interstitial In near the interface of amorphous Al2O3 on amorphous InGaZn4O7, 4.6 Å into the amorphous Al2O3 from interface 1, bonded to 5 O at charge +3, bonded to 1 Al + 3 O at charge +1 / HSE06 (remark: one site in one model; this method missed its lab check) / isotropic In-115 hyperfine coupling of the atom with the most spin (charge state +2) 10615.9 MHz
missing arsenic atom near the interface of In0.5Al0.5As coherently grown on In0.5Ga0.5As(001), z = 2.2 Å into In0.5Al0.5As, with z = 0 at interface 1, site surrounded by 2 Al and 2 In nearest neighbours / HSE06 (remark: one site in one model; this method missed its lab check) / isotropic In-115 hyperfine coupling of the atom with the most spin (charge state +2) 434.1 MHz
a P vacancy near the interface of pseudomorphic In0.5Ga0.5P on GaAs(001), 0.7 Å into the In0.5Ga0.5P from interface 1, at a site bonded to 3 Ga + 1 In / HSE06 (remark: one site in one model; this method missed its lab check) / isotropic In-115 hyperfine coupling of the atom with the most spin (charge state +2) 1398.1 MHz
arsenic vacancy (V_As) in the vicinity of the Al2O3/In0.5Ga0.5As(110) interface, 9.1 Å deep in In0.5Ga0.5As, measured from interface 2 (lower (110) face of In0.5Ga0.5As against Al2O3), 2 Ga + 2 In neighbours / HSE06 (remark: one site in one model; this method missed its lab check) / isotropic In-115 hyperfine coupling of the atom with the most spin (charge state +2) 470.2 MHz
H_i near Al2O3/In-terminated InP(001), 1.5 Å into the InP from interface 2, the lower cation-terminated (001) face of InP against Al2O3, bonded to 1 P at charge +1, bonded to 2 In at charge -1 / HSE06 (remark: one site in one model; this method missed its lab check) / isotropic In-115 hyperfine coupling of the atom with the most spin (charge state 0) 6709.8 MHz